CoO2 in R-3m, sheet, 1 layer
functional: HSE06+D3(BJ)
remark: doubtful
conduction band minimum below the vacuum level: 6.90 eV

Zn5FeSc6 in C2/m, No. 12, Lu incorporated on the Sc sublattice (Lu_Sc) (next to 1 Fe, 6 Sc and 7 Zn), 1/12 substitution
functional: HSE
mean density of states in a window of roughly ±0.4 eV centred on EF: 0.463 states/eV per atom